Simulation summary

At the MACE-MPA-0 (machine-learned potential) level, BaAuInAs$_2$ (space group No. 156) (+3% uniaxial strain along [0001]) shows an energy relative to the unstrained structure of 3.019 meV per atom and a uniaxial normal stress (compression negative) of 1.119 GPa.
At the MACE-MPA-0 (machine-learned potential) level, hcp Mg (space group P63/mmc) (-2.4% biaxial strain in the (11-20) plane) shows an energy relative to the unstrained structure of 5.544 meV per atom and an avg. in-plane stress (+ = tension) of -1.592 GPa.
According to MACE-MPA-0 (machine-learned potential), Mn3Ir (space group P63/mmc) (+1.8% shear strain between [1-100] and [0001]) has an energy relative to the unstrained structure of 0.971 meV per atom and a shear stress of 1.459 GPa.
According to GGA-PBEsol, orthorhombic BaH$_2$ (+1.2% uniaxial strain along [100]) has an energy relative to the unstrained structure of 0.183 meV per atom and a uniaxial normal stress (compression negative) of 0.399 GPa.
At the CHGNet 0.3.0 (machine-learned potential) level, RuNi$_2$Cu$_2$ (space group No. 12) (+1.5% biaxial strain in the (100) plane) shows an energy relative to the unstrained structure of 3.163 meV per atom and an avg. in-plane stress (+ = tension) of 2.396 GPa.
According to PET-OMat-S (machine-learned potential), Fe4Co2PtNi (space group Amm2) (-1.2% uniaxial strain along [100]) (remark: doubtful: it relaxed to a cell whose proportions differ from the given one's by over 8%) has an energy relative to the unstrained structure of -0.434 meV per atom and a uniaxial normal stress (compression negative) of 0.963 GPa.
At the PW91 level, hexagonal diamond Si (+1% uniaxial strain along [1-100], other dimensions held) shows an energy relative to the unstrained structure of 1.125 meV per atom and a uniaxial normal stress (compression negative) of 1.779 GPa.
According to PET-OMAD-S (machine-learned potential), TaW3GeSi7 (space group Cm) (+4.5% uniaxial strain along [010]) has an energy relative to the unstrained structure of 24.50 meV per atom and a uniaxial normal stress (compression negative) of 12.57 GPa.
According to r2SCAN+D3(BJ)-ATM, ordered ZnSe$_{0.5}$S$_{0.5}$ (space group No. 156) (-1% uniaxial strain along [11-20]) has an energy relative to the unstrained structure of 0.585 meV per atom and a uniaxial normal stress (compression negative) of -0.900 GPa.
At the PBE+SOC level, Mg7La (space group P4/mmm) (+1% biaxial strain in the (001) plane) (remark: doubtful: it includes the strain energy of another functional's geometry) shows an energy relative to the unstrained structure of -0.322 meV per atom.
According to PET-OMat-S (machine-learned potential), TaSiCSn (space group No. 25) (-1.6% biaxial strain in the (001) plane) has an energy relative to the unstrained structure of 6.488 meV per atom and an avg. in-plane stress (+ = tension) of -3.843 GPa.
According to SevenNet-0 (machine-learned potential), ferroelectric orthorhombic HfO$_2$ (+2% biaxial strain in the (001) plane, other dimensions held) has an energy relative to the unstrained structure of 12.30 meV per atom and an avg. in-plane stress (+ = tension) of 7.619 GPa.
At the PET-OMAD-S (machine-learned potential) level, CsGa$_7$ (space group No. 166) (-4.5% uniaxial strain along [1-100], other dimensions held) shows an energy relative to the unstrained structure of 11.79 meV per atom and a uniaxial normal stress (compression negative) of -3.947 GPa.
At the r²SCAN level, In2GaAsSb2 (space group Pmn21) (+2.4% uniaxial strain along [100], other dimensions held) shows an energy relative to the unstrained structure of 4.680 meV per atom and a uniaxial normal stress (compression negative) of 2.011 GPa.
At the MACE-MPA-0 (machine-learned potential) level, W5Mo2 (space group C2/m) (-2.4% biaxial strain in the (010) plane) shows an energy relative to the unstrained structure of 34.90 meV per atom and an avg. in-plane stress (+ = tension) of -15.47 GPa.
At the PET-OMat-S (machine-learned potential) level, wurtzite InP (space group No. 186) (+1.5% uniaxial strain along [0001]) shows an energy relative to the unstrained structure of 2.002 meV per atom and a uniaxial normal stress (compression negative) of 1.612 GPa.